Simulation summary

At the r2SCAN+rVV10 level, HfO2:Mg (Pca2₁, 6.25% cation-site substitution, 3.12% of O sites vacant for charge balance) (film orientation (111), biaxial strain 0%, one Hf30Mg2O62 SQS, switching path: uniform, via tetragonal) (remark: this method missed its lab check; the tetragonal structure is distorted; real films switch at far lower fields) shows an E_c (intrinsic, max. path slope, forward) of 14.7 MV/cm and an intrinsic E_c from the steepest slope of the path (backward) of 12.8 MV/cm. According to DFT-r2SCAN, polar orthorhombic (Pca21) Hf0.5Zr0.5O2 with Sn on 6.25% of the cation sites ((001) film at 0% biaxial strain, one quasi-random Hf15Zr15Sn2O64 cell, uniform polarization reversal with the polar and spacer layers swapping roles) (remark: the same calculation in r2SCAN+rVV10 missed its lab check; real films switch at far lower fields) has an E_c (intrinsic, max. path slope, forward) of 13.1 MV/cm and an intrinsic E_c from the steepest slope of the path (backward) of 13.0 MV/cm. According to DFT-PBEsol, HfO2:Gd (Pca2₁, 6.25% cation-site substitution, 1.56% of O sites vacant for charge balance) (film orientation (001), biaxial strain -1%, one Hf30Gd2O63 SQS, switching path: uniform, via tetragonal) (remark: the same calculation in r2SCAN+rVV10 missed its lab check; the tetragonal structure is distorted; real films switch at far lower fields) has an E_c (intrinsic, max. path slope, forward) of 18.9 MV/cm and an intrinsic E_c from the steepest slope of the path (backward) of 9.8 MV/cm. According to r2SCAN+rVV10, (Mg, Ti)-codoped w-AlN with Mg on 16.7% and Ti on 16.7% of cation sites ((0001) layer under equibiaxial strain of +1%, one Al32Mg8Ti8N48 special quasi-random cell, domain-wall-free polarity inversion through the h-BN-like layered structure) (remark: this method missed its lab check; real films switch at far lower fields) has an E_c (intrinsic, max. path slope, forward) of 19.6 MV/cm and an intrinsic E_c from the steepest slope of the path (backward) of 19.2 MV/cm. According to DFT-PBEsol, ZrO2:Zn (Pca2₁, 3.12% cation-site substitution, 1.56% of O sites vacant for charge balance) (film orientation (111), biaxial strain 0%, one Zr31ZnO63 SQS, switching path: uniform, via tetragonal) (remark: the same calculation in r2SCAN+rVV10 missed its lab check; real films switch at far lower fields) has an E_c (intrinsic, max. path slope, forward) of 8.4 MV/cm and an intrinsic E_c from the steepest slope of the path (backward) of 6.8 MV/cm. At the DFT-r2SCAN level, polar orthorhombic (Pca21) Hf0.5Zr0.5O2 with Y on 3.12% of the cation sites and H on 1.56% of the anion sites (stress-free, one quasi-random Zr16Hf15YO63H cell, uniform polarization reversal with the polar and spacer layers swapping roles) (remark: the same calculation in r2SCAN+rVV10 missed its lab check; another path to the same state is lower; real films switch at far lower fields) shows an E_c (intrinsic, max. path slope, forward) of 14.2 MV/cm and an intrinsic E_c from the steepest slope of the path (backward) of 12.4 MV/cm. According to DFT (LDA), Hf0.5Zr0.5O2:Be (Pca2₁, 3.12% cation-site substitution, 1.56% of O sites vacant for charge balance) ((111) thin film, in-plane biaxial strain -2%, one Zr16Hf15BeO63 quasirandom supercell, homogeneous ferroelectric switching along the Pbcm path in which O²⁻ penetrates the cation planes) (remark: the same calculation in r2SCAN+rVV10 missed its lab check; real films switch at far lower fields) has an E_c (intrinsic, max. path slope, forward) of 15.8 MV/cm and an intrinsic E_c from the steepest slope of the path (backward) of 17.5 MV/cm. At the DFT-r2SCAN level, layered La-doped Pca2₁ HfO2, La on 12.5% of cation sites filling adjacent cation planes ⊥ b in turn, with compensating vacancies on 3.12% of O sites (uniform P → −P switching, O through the cation planes via Pbcm, unstressed Hf28La4O62 cell) (remark: the same calculation in r2SCAN+rVV10 missed its lab check; includes an atom's hop to another site; real films switch at far lower fields) shows an E_c (intrinsic, max. path slope, forward) of 19.1 MV/cm and an intrinsic E_c from the steepest slope of the path (backward) of 16.3 MV/cm.